Compound & Case & Theory & Remark & Valence band maximum below the vacuum level [eV] \\
\hline
GeSe2 & sheet, +3.2% biaxial strain in its plane & r2SCAN & - & 6.3 \\
WTe$_2$ & two-dimensional (2D) nanosheet, +1.6% uniaxial strain in its plane, at right angles to a shortest lattice vector & PBEsol & - & 4.8 \\
VSe2 & sheet & PBE & - & 5.5 \\
TlGaSSe & two-dimensional (2D) nanosheet & HSE06 & doubtful & 5.7 \\
GeS & two-dimensional (2D) nanosheet, on the lattice of GeSe & PBEsol & - & 5.1 \\
ordered Ge$_{0.5}$Sn$_{0.5}$I$_2$ & two-dimensional (2D) nanosheet, +1.5% biaxial strain in its plane & PBE+D3(BJ) & - & 5.9 \\
ordered Sn$_{0.5}$Ge$_{0.5}$Te & two-dimensional (2D) nanosheet & PBE & doubtful & 4.4 \\
MoSSe & two-dimensional (2D) nanosheet, +1% biaxial strain in its plane & PBE0@PBE & - & 6.2 \\
Sb$_2$Ge$_3$O$_9$ & two-dimensional (2D) nanosheet, +1.5% uniaxial strain in its plane, at right angles to a shortest lattice vector, other dimensions held & PBEsol & - & 6.4 \\
Sb$_2$Se$_2$Te & two-dimensional (2D) nanosheet & rSCAN & doubtful & 5.7 \\
Sb$_2$Te$_3$ & two-dimensional (2D) nanosheet, -1% biaxial strain in its plane & HSE06@PBE & - & 5.1 \\
WSSe & two-dimensional (2D) nanosheet & rSCAN & doubtful & 5.3 \\
ordered In$_{0.5}$Ga$_{0.5}$Te & two-dimensional (2D) nanosheet & rSCAN & doubtful & 5.7 \\
Bi$_2$Te$_3$ & two-dimensional (2D) nanosheet & PBEsol & - & 5.4 \\
PbO & two-dimensional (2D) nanosheet, +1% biaxial strain in its plane & LDA & - & 5.0 \\
ZrSSe & two-dimensional (2D) nanosheet, +2% biaxial strain in its plane & PBE & doubtful & 6.0 \\
TiZr$_2$S$_6$ & two-dimensional (2D) nanosheet & PBE & - & 6.2 \\
Ga4Te2SeS & sheet, +2.4% biaxial strain in its plane & LDA & doubtful & 5.6 \\
BiOBr & two-dimensional (2D) nanosheet & HSE06 & - & 7.9 \\
W2Se3Te & sheet & r2SCAN+SOC & doubtful & 4.7 \\
GaTe & sheet, +3% uniaxial strain in its plane, at right angles to a shortest lattice vector & PBE+D3(BJ) & - & 5.3 \\
ordered AlSe$_{0.5}$S$_{0.5}$ & two-dimensional (2D) nanosheet & optB88-vdW & - & 6.3 \\
ordered W$_{0.5}$Mo$_{0.5}$O$_3$ & two-dimensional (2D) nanosheet, +0.8% biaxial strain in its plane & HSE06@PBE & doubtful & 9.3 \\
AlNbAs$_2$Br$_2$ & two-dimensional (2D) nanosheet & r2SCAN & doubtful & 5.6 \\
ZrTiSnSe$_6$ & two-dimensional (2D) nanosheet & PBEsol & - & 5.6 \\
CuI & two-dimensional (2D) nanosheet & HSE06 & - & 5.7 \\
GeBi$_2$S$_4$ & two-dimensional (2D) nanosheet & HSE06 & doubtful & 6.4 \\
LiAlCl$_4$ & two-dimensional (2D) nanosheet & PBEsol & - & 7.5 \\
ordered Sn$_{0.5}$Ge$_{0.5}$Sb$_2$Te$_4$ & two-dimensional (2D) nanosheet & HSE06 & - & 4.8 \\
CaH4MgO4 & sheet & optB88-vdW & - & 5.0 \\
ordered ZrPCl$_{0.5}$Br$_{0.5}$ & two-dimensional (2D) nanosheet & r2SCAN & doubtful & 4.1 \\
WMoSe4 & sheet & r2SCAN & - & 5.3 \\